Computed values

Formula; Symmetry; Method; Formation energy [eV/atom]
silver ditungstate; P-1, No. 2; HSE06; -1.59
sylvanite AuAgTe4; -; r2SCAN+rVV10; -0.08
BeAg2SiTe4; I-4, No. 82; HSE06; -0.26
TaSrN2; R-3m, No. 166; r2SCAN; -1.21